First-principles data

LaNiAgSi2 in P4/nmm, tetragonal by r2SCAN meta-GGA => ε″ (interband, 3 eV) 11, ε″ (interband, 5 eV) 9.1
CoNi2 in C2/m by r2SCAN meta-GGA => average Bader volume of Co 10.3 Å^3, average Bader volume of Ni 10.7 Å^3
Ca3LaRh2 in C2/m, monoclinic by r2SCAN meta-GGA => volume 26.8 Å³ per atom
Fe2Cr3O12 in P-1, triclinic by r2SCAN+U => net magnetization 0.00 μ_B/atom
NaSr2UF8 in I4/mmm, tetragonal by r2SCAN+U => average Bader charge of Na 0.92 e, average Bader charge of Sr 1.72 e, average Bader charge of U 2.38 e, average Bader charge of F -0.84 e
Tl4WF6 in P4/mnc, tetragonal by r2SCAN+U => ΔHf -1.86 eV per atom
Zr3Ir4 in R-3 by r2SCAN meta-GGA => ε″ (interband, 0.5 eV) 72, ε″ (interband, 0.75 eV) 61, ε″ (interband, 1 eV) 52, ε″ (interband, 1.25 eV) 37, ε″ (interband, 1.5 eV) 31, ε″ (interband, 2 eV) 23
NiRh in C2, monoclinic by r2SCAN meta-GGA => intraband plasma frequency 4.53 eV, √⟨v_F²⟩ 3.07 ×10⁵ m/s, ρλ 8.42 ×10⁻¹⁶ Ω m², smallest intraband plasma frequency 3.97 eV, maximum plasma frequency 5.36 eV, electrical resistivity times electron mean free path (ρ·λ) for transport along the best axis 6.17 ×10⁻¹⁶ Ω m²
TeO2 in Fdd2, orthorhombic by r2SCAN meta-GGA => 5s orbital population per Te atom (occupied states) 1.4, band center ε_5s − E_VBM of occupied Te states -8.19 eV, 5p orbital population per Te atom (occupied states) 1.9, band center ε_5p − E_VBM of occupied Te states -4.44 eV, 2p orbital population per O atom (occupied states) 5.0, band center ε_2p − E_VBM of occupied O states -2.87 eV
BaRhAg2In4 in R-3m by r2SCAN meta-GGA => average Bader charge of Ba 1.25 e, average Bader charge of Rh -0.82 e, average Bader charge of Ag -0.47 e, average Bader charge of In 0.13 e
La12SnGe5 in Immm, orthorhombic by r2SCAN meta-GGA => computed E_gap with SO coupling 0.00 eV
Ba3CoRu2O9 in Cmcm, orthorhombic by r2SCAN+U => magnitude of the Ru quadrupole coupling constant 10.1 MHz, highest nuclear quadrupole resonance frequency of ruthenium 2.97 MHz
SrCo(PO4)2 in C2/m, monoclinic by HSE06 hybrid DFT => max. abs. magnetic moment per Co atom (within atomic spheres) 0.85 Bohr magnetons
HfRuSb in F-43m, cubic by r2SCAN meta-GGA => ε″ (interband, 3 eV) 22, ε″ (interband, 5 eV) 16
MnRuRhSb in F-43m, cubic by r2SCAN meta-GGA => reflectivity for light of wavelength 450 nm 46 %, reflectivity for light of wavelength 550 nm 43 %, reflectivity for light of wavelength 633 nm 47 %, reflectivity for light of wavelength 650 nm 47 %
RbCeBe2Cl8 in R-3, rhombohedral by HSE06 hybrid DFT => computed E_gap 4.81 eV
C28H22CuN8O6 in P-1, triclinic by r2SCAN+rVV10 => electron effective mass mn* (density of states) 15 m_0, conduction-band effective DOS at 300 K 1.5e+21 cm⁻³, energy of the next same-spin conduction band above the lowest conduction band 1.24 eV, separation between Ec↑ and Ec↓ 1.23 eV, hole effective mass 33 m_0, hole DOS mass mdh 7.2 m_0
Ni2RuIrAl4 in R-3m, rhombohedral by r2SCAN meta-GGA => local magnetic moment on Ni 0.26 Bohr magnetons, local magnetic moment on Ru 0.15 Bohr magnetons, local magnetic moment on Ir 0.11 Bohr magnetons
Sc4BiPSe2 in P2/m, monoclinic by r2SCAN meta-GGA => interband ε2 averaged over 800–2500 nm 7.5
Y3Co3Al in Cmcm by r2SCAN meta-GGA => average Bader volume of Y 17.1 Å^3, average Bader volume of Co 23.1 Å^3, average Bader volume of Al 15.9 Å^3
InB4O7 in Pmn21, orthorhombic by r2SCAN meta-GGA => slope of Eg versus pressure -1.9 meV/GPa, computed band-gap deformation potential dE_g/d ln V 0.27 eV, computed slope of the minimum direct gap vs. ln(V/V0) 0.41 eV, volume scaling exponent of the magnetic moment 0.14, bulk modulus −V(∂P/∂V) 144 GPa
SrTcO3 in Pnma, orthorhombic by r2SCAN meta-GGA => magnitude of the Tc quadrupole coupling constant 1.08 MHz, highest nuclear quadrupole resonance frequency of technetium 0.176 MHz
Nb3Te2Se4 in P3m1, trigonal by r2SCAN+rVV10 => average Bader charge of Nb 1.42 e, average Bader charge of Te -0.55 e, average Bader charge of Se -0.79 e
Tb3Fe5O12 in Ia-3d, cubic by r2SCAN+U (remark: 4f levels left out) => computed E_gap 2.20 eV
Mg2AlSi2 in P-1, triclinic by r2SCAN meta-GGA => ρ × λ (worst axis) 25.1 ×10⁻¹⁶ Ω m²
Mg17Ga12 in I-43m by r2SCAN meta-GGA => bare intraband plasma frequency ħω_p 3.98 eV, lowest plasmon frequency 12.87 eV, −Re(ε)/Im(ε) at a wavelength of 633 nm 1.1, percentage of solar radiation absorbed by an opaque slab 18 %, VLT (10 nm film) 11 %, interband ε2 averaged over 800–2500 nm 103
La4AuO7 in C2/m, monoclinic by r2SCAN meta-GGA => ΔHf -3.10 eV per atom
SrLa3In4 in P4/mmm by r2SCAN meta-GGA => intraband plasma frequency 3.33 eV, √⟨v_F²⟩ 4.66 ×10⁵ m/s, ρλ 23.2 ×10⁻¹⁶ Ω m², smallest intraband plasma frequency 3.21 eV, maximum plasma frequency 3.57 eV, electrical resistivity times electron mean free path (ρ·λ) for transport along the best axis 21.0 ×10⁻¹⁶ Ω m²
Al2P2Se6 in R3 by r2SCAN+rVV10 => second-order elastic constant C15 -0.7 GPa
NpHAt2 in R3m, rhombohedral by r2SCAN+rVV10 => ΔHf -1.02 eV per atom
Y4Bi2S9 in P-3c1, trigonal by r2SCAN+rVV10 => energy separation ΔE to the next valence band 0.06 eV
natrochalcite-type NaCo2Mo2O10H3 by r2SCAN+U => second-order elastic constant C44 25.3 GPa, second-order elastic constant C55 42.4 GPa, second-order elastic constant C66 35.3 GPa, second-order elastic constant C15 11.7 GPa, second-order elastic constant C25 2.3 GPa, second-order elastic constant C35 1.9 GPa